First-principles data

a free-standing (010) film of 6 cation layers cut from monoclinic (P21/c) HfO2, with 1 NH3 taken up on each face per 26 Å² cell / one-shot HSE06 on r2SCAN+rVV10 orbitals and geometries (remark: not checked against measurements) / surface energy (mean of both faces, relative to the crystal and free NH3 at 0 K) 1.0 J/m2 / energy relative to the bulk monoclinic (P21/c) phase and free NH3 at 0 K 282.2 meV per cation / energy change from the bare film (per NH3 taken up, negative if favorable) -0.663 eV
T-phase (P42/nmc) Hf$_{0.5}$Zr$_{0.5}$O$_2$ (001) film with 4 layers of metal ions and vacuum on both sides, indexed on a 3.6 × 3.6 × 5.2 Å cell, Hf and Zr in alternate planes, bare / r2SCAN on r2SCAN+rVV10 geometries (remark: not checked against measurements; it may have no barrier to the lower form; only metastable) / surface energy (mean of both faces) 1.4 J/m2 / energy relative to the bulk monoclinic (P21/c) phase 678.2 meV per cation / magnitude of the difference between its faces' vacuum levels 0.00 eV
freestanding (110)-oriented ZrO$_2$ thin film 8 cation layers thick, cut from the ferroelectric orthorhombic Pca2_1 phase, polar axis c, with 3 × (O added as a peroxide) on each face per 37 Å² cell / PBEsol on r2SCAN+rVV10 geometries (remark: not checked against measurements) / surface energy (mean of both faces, relative to the crystal and free O2 at 0 K) 1.9 J/m2 / energy relative to the bulk monoclinic (P21/c) phase and free O2 at 0 K 604.0 meV per cation / energy of the crystal that it was cut from relative to the bulk monoclinic (P21/c) phase 52.3 meV per cation / energy change from the bare film (per O added as a peroxide, taking up O2, negative if favorable) 0.291 eV / magnitude of the difference between its faces' vacuum levels 0.00 eV